crystal  symmetry  system  experimental value  method  result
W4V2Nb3  P-3m1, no. 164  -  -  r2SCAN  absorptive part of the interband relative permittivity at 0.5 eV 92; absorptive part of the interband relative permittivity at 0.75 eV 46; absorptive part of the interband relative permittivity at 1 eV 31; absorptive part of the interband relative permittivity at 1.25 eV 25; absorptive part of the interband relative permittivity at 1.5 eV 26; absorptive part of the interband relative permittivity at 2 eV 26
HfCu3Cs2F12  R-3m, no. 166  -  -  r²SCAN+U  electric field gradient Vzz at Cs -0.33 ×10²¹ V/m²; η of the EFG at Cs 0.54; magnitude of CQ(Cs) 0.027 MHz; highest nuclear quadrupole resonance frequency of cesium 0.006 MHz; electric field gradient Vzz at Cu -22.4 ×10²¹ V/m²; η of the EFG at Cu 0.05
NaH3As2O7  C2/m, no. 12  -  -  r²SCAN with spin–orbit coupling  spin splitting of the valence band 0.00 meV; valence-band linear Rashba/Dresselhaus spin-splitting coefficient 0.00 eV Å; spin-orbit-induced spin splitting in the conduction band 0.00 meV; conduction band spin splitting parameter αc 0.00 eV Å
anti-Ruddlesden-Popper Ca4Sb2O  -  -  -  r²SCAN+rVV10 shifted to the HSE06 gap  calculated offset of the absorption onset above the band gap 0.30 eV; absorption threshold for vertical transitions at α = 10 μm⁻¹ 2.41 eV; α_direct at λ = 589 nm 5.0 per μm; limiting efficiency of a 0.5-micrometre-thick solar cell based on the direct absorption spectrum 20.8 %
NbZrBiO6  P-31c, no. 163  -  -  r²SCAN shifted to the HSE06 gap  long-wavelength limit of the optical refractive index n∞ 2.29; clamped-ion dielectric permittivity ε(∞) 5.25; refractive index at 589 nm 2.38; Δn (long-wavelength limit) 0.077; birefringence (λ = 589 nm) 0.074; Vd 18
SnMn2  P6_3/mmc, no. 194  119Sn nuclear gamma resonance (NGR) spectrum  -  r2SCAN  isomeric shift of Sn referred to CaSnO3 or SnO2 1.73 mm/s; quadrupole splitting ΔEQ of Sn 0.26 mm/s; electric field gradient Vzz at Sn -3.06 ×10²¹ V/m²; η of the EFG at Sn 0.30
TiZrSbP  P6_3mc, no. 186  -  -  r2SCAN  DOS(EF) 0.28 per eV per atom
InKI2  P4/mmm, no. 123  -  -  r²SCAN+rVV10  magnitude of CQ(In) 2.66 MHz; highest nuclear quadrupole resonance frequency of indium 0.444 MHz
Ca2Sn3Bi3  P-62m  -  -  r²SCAN+rVV10  absorptive part of the interband relative permittivity at 0.5 eV 20; absorptive part of the interband relative permittivity at 0.75 eV 18; absorptive part of the interband relative permittivity at 1 eV 19; absorptive part of the interband relative permittivity at 1.25 eV 27; absorptive part of the interband relative permittivity at 1.5 eV 26; absorptive part of the interband relative permittivity at 2 eV 39
KPH2Cl8  P-1, no. 2  -  -  r²SCAN+rVV10  calculated bandgap 2.34 eV
NaFeAs2O7  C2  -  -  r²SCAN+U shifted to the HSE06 gap  long-wavelength limit of the optical refractive index n∞ 1.83; clamped-ion dielectric permittivity ε(∞) 3.35; refractive index at 589 nm 1.87; Δn (long-wavelength limit) 0.035; birefringence (λ = 589 nm) 0.036; Vd 25
SnNb4Ti  Cmmm, no. 65  -  -  r2SCAN  heat of formation -0.15 eV atom⁻¹
sodium acid sulfate  P2_1/c, no. 14  -  NaHSO4 (triclinic, P-1): refractive index 1.459 (at 589 nm, single value)  r²SCAN shifted to the HSE06 gap  long-wavelength limit of the optical refractive index n∞ 1.51; clamped-ion dielectric permittivity ε(∞) 2.29; refractive index at 589 nm 1.52; Δn (long-wavelength limit) 0.014; birefringence (λ = 589 nm) 0.014; Vd 86
Ga4In3Zn2  P-1, no. 2  -  -  r2SCAN  volume 21.4 A^3/atom
Pd3Ba2Si5  Ibam, no. 72  -  -  r2SCAN  electric field gradient Vzz at Ba -2.89 ×10²¹ V/m²; η of the EFG at Ba 0.61; magnitude of CQ(Ba) 16.5 MHz; highest nuclear quadrupole resonance frequency of barium 8.73 MHz
inverse spinel cobalt gallate  Imma, no. 74  -  -  r²SCAN+U  me* 0.28 m_0